First-principles data

- rhombohedral AlLaO3, Al vacancy defect (VAl), total magnetic moment 3 μB for q = +2 and 2 μB for q = +1: DD-r2SCAN (remark: the same atoms are lower as another defect; the spin is unsure; such values missed their lab check) 1D effective phonon energy ħΩ, charge +2, +2/+1 CCD 25 meV, ΔE_rel at q = +1, initial geometry q = +2 1.53 eV, Huang–Rhys factor in charge state +1, starting from the geometry of charge state +2 46, 1D effective phonon energy ħΩ, charge +1, +2/+1 CCD 29 meV, PL band width W(0 K) for electron capture by the +2 state 0.55 eV
- isolated Pd atom on 2×1-reconstructed Si(100) with each dimer atom capped by one H: transition-state theory on r2SCAN+rVV10 (remark: this method missed its lab check on barriers; the adatom is metastable, as it's lower once it enters or rearranges the surface) per-path rate constant for hopping in the direction with the second-lowest barrier at 25 °C 3200 s⁻¹, per-path rate constant for hopping in the direction with the second-lowest barrier at 100 °C 200000 s⁻¹, per-path rate constant for hopping in the direction with the second-lowest barrier at 250 °C 2.2e+07 s⁻¹, per-path rate constant for hopping in the direction with the second-lowest barrier at 400 °C 3.1e+08 s⁻¹
- monoclinic HfO2 in P2_1/c, No. 14, Al–Sn complex (AlHf–SnHf), charge 0, spin 1/2, about C1 symmetry, nucleus: O with 3 Hf at 2.03 to 2.16 Å, 2.92 Å from the atom with the most spin: r2SCAN on HSE06 geometries (remark: a lower, rearranged state exists; in a test radical the isotropic part was over 25% off the all-electron value) Fermi contact hyperfine coupling a_iso of ¹⁷O -6.38 MHz, uniaxial hyperfine constant b of the oxygen-17 nucleus (A∥ = a + 2b) -6.13 MHz
- silicon-rich amorphous SiN:H containing 13 at.% hydrogen (modeled as Si52N56H16), reaction Si-H + NH3 → Si-NH2 + H2 of one molecule with one Si-H bond, at one 1.48 Å bond picked as typical, with the attacked Si bonded to H at 1.48, N at 1.75, N at 1.77 and Si at 2.41 Å, and the leaving H to 1 Si: r2SCAN on r2SCAN+rVV10 geometries (remark: the same calculation in r2SCAN+rVV10 missed its lab check on reaction energies; the glass is a bond-switching model; other bonds change too) energy change on reaction (starting from the free gas and the empty glass, by-product lost to the gas phase, negative if energetically favoured) -0.20 eV
- CHC adlayer on Al-terminated D0₂₃ ZrAl3(110), periodic surface cell of 1.47 square nanometres: rev-vdW-DF2 (remark: not checked against measurements) adlayer formation energy per adsorbate at 0.7/nm², with gaseous CH4 and H2 as reference states 3.06 eV, adlayer formation energy per adsorbate at 2.7/nm², with gaseous CH4 and H2 as reference states 2.94 eV, adlayer formation energy per adsorbate at 4.1/nm², with gaseous CH4 and H2 as reference states 2.95 eV
- amorphous oxide with a metal composition of In:Ga:Zn = 3:2:1, H atom (neighbours Ga at 1.60 Å (which has 3 O), Zn at 1.62 Å (3 O); nearest O at 2.53 and 2.55 Å) at an O vacancy holding one H (charge +1; as H on metal; the missing O was bonded to 1 In, 1 Ga and 2 Zn; nearest metals Ga at 1.9 Å, Zn at 2.3 Å, In at 2.5 Å, Zn at 2.6 Å and Ga at 3.2 Å): DFT (r2SCAN) (remark: such values missed their lab check, which had only other elements; a learned potential made the glass; includes a lasting rearrangement of the glass) ²H C_Q 0.090 MHz, asymmetry parameter of the nuclear quadrupole interaction 0.43
- acetic acid adsorbed on hydroxylated monoclinic ZrO2(-111), with 2.3 terminal OH, 2.3 bridging OH and 2.3 H2O per nm², non-dissociative adsorption, θ = 0.75 nm⁻²: r2SCAN+rVV10 (remark: at best metastable, as a reacted form is lower in r2SCAN+rVV10) deformation energy of the surface 0.35 eV, adsorbate contribution to the deformation energy 0.34 eV, interaction energy between the distorted adsorbate and distorted surface -2.15 eV, nonlocal vdW term of the adsorption energy -0.28 eV
- zinc-blende GaAs in F-43m, O on As's site next to Se on As's site, charge +1, spin 1/2, about Cs symmetry, nucleus: As with 4 Ga at 2.44 to 2.46 Å, 2.46 Å from the atom with the most spin, mean of 2 alike: PBEsol on HSE06 geometries (remark: this charge is never the stable one; the isotropic part lacks core polarization; in a test radical the isotropic part was over 25% off the all-electron value) isotropic part of the ⁷⁵As hyperfine interaction 88.3 MHz, b(⁷⁵As) (anisotropic hf term, A∥ = a + 2b) 24.1 MHz